Crystal & Symmetry & System & measured & Functional & Remark & Result \\
\hline
GeSi$_{3}$C$_{3}$Sn & P3m1 & +2.4% biaxial strain in the (11-20) plane & - & r2SCAN & - & density of states within about 0.2 eV of the Fermi level 0.140 states/eV per atom \\
IrTe$_{2}$ & C2/m & - & - & LDA & - & density of states within about 0.2 eV of the Fermi level 0.194 states/eV per atom \\
Bi$_{4}$MnHfCa$_{2}$ & P$\bar{4}$m2 & - & - & r2SCAN & - & density of states within about 0.2 eV of the Fermi level 0.384 states/eV per atom; spin polarisation near the Fermi level -58.75 %; largest spin moment on one atom 3.822 μB \\
ordered Ge$_{0.5}$SiSn$_{0.5}$C & P3m1 & - & - & LDA & - & density of states within about 0.2 eV of the Fermi level 0.141 states/eV per atom \\
IrTi$_{3}$ & Pm$\bar{3}$n & on the lattice of Ti3Hg & - & LAK & - & density of states within about 0.2 eV of the Fermi level 1.306 states/eV per atom \\
Ti$_{2}$ZrN$_{3}$ & Immm & -3% uniaxial strain along [010] & - & RPBE & - & density of states within about 0.2 eV of the Fermi level 0.414 states/eV per atom \\
PdCo$_{3}$Te$_{4}$ & P2/m & - & - & r2SCAN+rVV10 & doubtful & density of states within about 0.2 eV of the Fermi level 0.880 states/eV per atom \\
ordered CdSe$_{0.5}$Te$_{0.5}$ & P4/mmm & at 1.5 GPa & - & PBEsol & - & density of states within about 0.2 eV of the Fermi level 0.365 states/eV per atom; mean Fermi velocity 4.872 10⁵ m/s; shear modulus (Hill average) 28.44 GPa; Young's modulus (Hill average) 75.13 GPa; elastic constant C11 105.8 GPa; elastic constant C12 64.15 GPa \\
TiGdGe & I4/mmm & -3% biaxial strain in the (001) plane & - & PBEsol & - & density of states within about 0.2 eV of the Fermi level 1.020 states/eV per atom; spin polarisation near the Fermi level -12.98 %; largest spin moment on one atom 7.031 μB; energy relative to the unstrained cell 20.32 meV/atom; mean in-plane stress, positive in tension -5.039 GPa \\
CuCaO$_{2}$ & Cmcm & - & - & PBEsol & - & density of states within about 0.2 eV of the Fermi level 0.171 states/eV per atom \\
InHfZrC & P$\bar{6}$m2 & on the lattice of ZrTiInC & - & r2SCAN & - & density of states within about 0.2 eV of the Fermi level 0.250 states/eV per atom \\
In$_{4}$Li$_{5}$ & P$\bar{3}$m1 & - & - & revTPSS & - & density of states within about 0.2 eV of the Fermi level 0.166 states/eV per atom \\
Pd$_{3}$PtSiGe$_{3}$ & Pm & +1% biaxial strain in the (001) plane & - & PBE & - & density of states within about 0.2 eV of the Fermi level 0.264 states/eV per atom; energy relative to the unstrained cell 1.853 meV/atom; mean in-plane stress, positive in tension 1.748 GPa \\
NbTaTiN$_{3}$ & Imm2 & +1% uniaxial strain along [010], other dimensions held & - & PBE & - & density of states within about 0.2 eV of the Fermi level 0.431 states/eV per atom; energy relative to the unstrained cell 1.836 meV/atom; uniaxial stress, positive in tension 6.364 GPa \\
Cu2CdSn & P-6m2 & +1.2% biaxial strain in the (11-20) plane & - & PBE & - & density of states within about 0.2 eV of the Fermi level 0.464 states/eV per atom; mean Fermi velocity 9.489 10⁵ m/s; mean in-plane stress, positive in tension 0.568 GPa \\
GeSe2 & P-3m1 & - & - & LDA (VWN) & - & density of states within about 0.2 eV of the Fermi level 0.342 states/eV per atom; mean Fermi velocity 3.386 10⁵ m/s \\
TiCdO$_{3}$ & Pm$\bar{3}$m & on the lattice of CdZrO3 & - & PBEsol & - & density of states within about 0.2 eV of the Fermi level 0.061 states/eV per atom \\
Al$_{2}$MoTi & Pmmm & - & - & LDA & - & density of states within about 0.2 eV of the Fermi level 0.567 states/eV per atom; mean Fermi velocity 3.962 10⁵ m/s \\
CsCl-type FeCo & - & at 12 GPa & FeCo (Pm-3m) at ambient pressure: ordered moment = 2.8 μB (for Fe, ordered alloy, approximate, neutron diffraction and magnetization) & rSCAN & - & density of states within about 0.2 eV of the Fermi level 0.422 states/eV per atom; mean Fermi velocity 5.151 10⁵ m/s; spin polarisation near the Fermi level -37.23 %; largest spin moment on one atom 2.970 μB \\
TiHfSi2 & Pmm2 & on the lattice of TiTaSi2 & - & PBEsol & - & density of states within about 0.2 eV of the Fermi level 0.563 states/eV per atom; mean Fermi velocity 4.008 10⁵ m/s \\
Ga3Ge2 & R-3m & on the lattice of Sn3Ge2 & - & rVV10 & doubtful: a control may not isolate what it is meant to, or may not be quite as described & density of states within about 0.2 eV of the Fermi level 0.386 states/eV per atom \\
Re3B & Cmcm & - & - & PBE & - & density of states within about 0.2 eV of the Fermi level 0.569 states/eV per atom \\
Heusler Ni$_{2}$MnGe & - & -1.5% uniaxial strain along [001] & - & optB88-vdW & - & density of states within about 0.2 eV of the Fermi level 0.688 states/eV per atom; mean Fermi velocity 3.892 10⁵ m/s; spin polarisation near the Fermi level -26.14 %; largest spin moment on one atom 3.257 μB \\
MnNbN & I$\bar{4}$m2 & - & - & r2SCAN & - & density of states within about 0.2 eV of the Fermi level 0.417 states/eV per atom; spin polarisation near the Fermi level -37.40 %; largest spin moment on one atom 3.412 μB \\
cubic LaFeO3 & Pm-3m & at 5 GPa & - & r2SCAN & - & density of states within about 0.2 eV of the Fermi level 0.317 states/eV per atom; spin polarisation near the Fermi level -40.49 % \\
Li2I3 & R-3c & at 2 GPa & - & LDA & - & density of states within about 0.2 eV of the Fermi level 0.901 states/eV per atom \\
PtCuSb & F$\bar{4}$3m & - & - & PBE & - & density of states within about 0.2 eV of the Fermi level 0.487 states/eV per atom; mean Fermi velocity 8.294 10⁵ m/s; shear modulus (Hill average) 5.55 GPa; Young's modulus (Hill average) 16.38 GPa; elastic constant C11 119.0 GPa; elastic constant C12 114.4 GPa \\
TaP & P$\bar{6}$m2 & +2.4% biaxial strain in the (0001) plane & - & PBEsol & - & density of states within about 0.2 eV of the Fermi level 0.171 states/eV per atom; mean Fermi velocity 4.136 10⁵ m/s; energy relative to the unstrained cell 16.61 meV/atom; mean in-plane stress, positive in tension 6.989 GPa \\
CoAg2Al5 & P-3m1 & -0.8% uniaxial strain along [0001] & - & PBE & - & density of states within about 0.2 eV of the Fermi level 0.453 states/eV per atom; spin polarisation near the Fermi level -3.71 %; largest spin moment on one atom 0.673 μB; energy relative to the unstrained cell 0.390 meV/atom; uniaxial stress, positive in tension -0.945 GPa \\
Hf1 Sn1 Te4 & - & atomically thin sheet & - & PBEsol & doubtful & density of states within about 0.2 eV of the Fermi level 0.301 states/eV per atom \\
LuTaS2Se2 & - & sheet, -0.5% biaxial strain in its plane & - & PBEsol & - & density of states within about 0.2 eV of the Fermi level 0.144 states/eV per atom; energy relative to the unstrained cell 0.507 meV/atom; mean in-plane stress, positive in tension -0.357 N/m \\
LiCaMg2 & P4/mmm & +3.6% biaxial strain in the (001) plane & - & SCAN & - & density of states within about 0.2 eV of the Fermi level 0.537 states/eV per atom; mean in-plane stress, positive in tension 1.345 GPa \\